{"formula": "rock-salt HfN", "case": "Ga_Hf, 1 of 16 replaced", "xc": "HSE06", "DOS within ~0.4 eV of EF [states/eV per atom]": 0.246}
{"formula": "Ga6N3P2As", "sg": "Pm, no. 6", "case": "v_Ga⁰ (site 4 of 6), 24-atom supercell, elemental reference states", "xc": "r²SCAN", "defect formation energy [eV]": 3.36}
{"formula": "CsAgSnCl6", "sg": "P312", "case": "(11-20) surface, 6.8 Å film", "xc": "HSE06", "VBM depth below vacuum [eV]": 7.40}
{"formula": "Pt2TaS3Se3", "sg": "Cm, no. 8", "case": "two-dimensional structure, 1L", "xc": "rVV10", "DOS within ~0.2 eV of EF [states/eV per atom]": 0.455}